formula	space group	case	theory	remark	result	experiment
B19′ NiTi	-	uniaxially strained by -2% along [100]	HSE06	-	softest optical mode frequency at q = 0 (negative if unstable) 164.7 1/cm	-
CoNi$_7$	Fm-3m	lattice parameters set to CoIr$_7$ values	HSE06	-	softest optical mode frequency at q = 0 (negative if unstable) 94.08 1/cm	-
Na$_2$MgI$_4$	I4/mmm	-	PET-MAD-S 1.6 (machine-learned potential)	-	softest optical mode frequency at q = 0 (negative if unstable) -63.17 1/cm	-
RbKLi$_2$Se$_2$	P4mm	biaxially strained by +1.5% in the (110) plane	r2SCAN	-	softest optical mode frequency at q = 0 (negative if unstable) 72.94 1/cm; mean clamped-ion dielectric constant 3.711; orientationally averaged refractive index in the long-wavelength limit 1.927	-
rocksalt CaO	Fm-3m	biaxially strained by +1.6% in the (111) plane	r²SCAN+D3(BJ)-ATM	-	softest optical mode frequency at q = 0 (negative if unstable) 272.2 1/cm; mean clamped-ion dielectric constant 3.519; orientationally averaged refractive index in the long-wavelength limit 1.876; signed birefringence (n$_ε$ − n$_ω$) -0.011	unstrained CaO (cubic, Fm-3m): refractive index 1.83 (at 589 nm, light microscopy); unstrained CaO (rocksalt, Fm-3m): electronic permittivity 3.33
Cs3LaLu2S6	Cm	-	PBEsol	-	softest optical mode frequency at q = 0 (negative if unstable) 53.39 1/cm; mean clamped-ion dielectric constant 5.261; orientationally averaged refractive index in the long-wavelength limit 2.294	-
BeCdSe$_2$	Cm	biaxially strained by -0.75% in the (010) plane	r2SCAN	-	softest optical mode frequency at q = 0 (negative if unstable) 38.95 1/cm; mean clamped-ion dielectric constant 6.143; orientationally averaged refractive index in the long-wavelength limit 2.479	-
Fe$_2$CoGe	P4/mmm	biaxially strained by +1% in the (100) plane	PET-OMat-S (machine-learned potential)	-	softest optical mode frequency at q = 0 (negative if unstable) 140.9 1/cm	-
Cu$_3$TaS$_2$Te$_2$	Cmm2	at 2 GPa	r2SCAN	-	softest optical mode frequency at q = 0 (negative if unstable) 68.38 1/cm; mean clamped-ion dielectric constant 7.666; orientationally averaged refractive index in the long-wavelength limit 2.769	-
SnHgS$_2$	P3m1	uniaxially strained by +0.5% along [11-20]	r2SCAN	doubtful: it relaxed to a cell whose proportions differ from the given one's by over 8%	softest optical mode frequency at q = 0 (negative if unstable) 14.25 1/cm	-
BaAgP	I4$_1$md	-	r2SCAN	-	softest optical mode frequency at q = 0 (negative if unstable) 62.72 1/cm; lattice thermal conductivity (κ$_{xx}$ + κ$_{yy}$ + κ$_{zz}$)/3 at 300 K 2.803 W/(m K); in-plane (⊥ c) lattice thermal conductivity at 300 K 2.956 W/(m K); κ$_{ph}$ ∥ c at 300 K 2.496 W/(m K); orientation-averaged phonon thermal conductivity at 300 K for isotopically pure material 2.817 W/(m K)	-
MnBeZn$_2$O$_4$	I-42m	uniaxially strained by -2.4% along [110]	r2SCAN	-	softest optical mode frequency at q = 0 (negative if unstable) 139.1 1/cm	-